Task: estimate the HSE06 hybrid DFT result for an O vacancy with added H near the HfO2/GaN(0001) interface (0.8 Å into amorphous HfO2 from interface 1 (Ga face, (0001), of GaN)) (remark: one site in one model; includes a wider rearrangement of the stack; a lower structure may be missing; the passivant doesn't stay bonded at the defect; not checked against measurements).
Answer: energy gained by binding H, relative to interstitial H 4.6 Å into a-HfO2, for E_F at the GaN valence-band edge -0.46 eV